{"formula": "monoclinic KTlS", "sg": "P2_1/m", "case": "(100) surface, 11.1 Å thick layer", "xc": "PBEsol", "surface energy σ [J m⁻²]": 0.19}
{"formula": "Y2MnSe4", "sg": "I41/amd", "case": "In substituting for Mn, 1 in 4", "xc": "HSE06", "remark": "doubtful: it includes the strain energy of another functional's geometry", "substitution energy E_sub [eV]": 1.40}
{"formula": "SnAt2", "sg": "P63mc", "case": "sheet, 3 layers", "xc": "r2SCAN", "conduction band minimum below the vacuum level [eV]": 3.84}
{"formula": "monoclinic Sn3Ge3Se5Te", "sg": "Cm", "case": "Sb on the Ge site (SbGe) (next to 5 Se and 1 Te), dopant: Sb, 11.1%", "xc": "HSE06", "theoretical largest energy gap near the Fermi level [eV]": 0.370, "theoretical E_LUMO − E_HOMO [eV]": 0.000}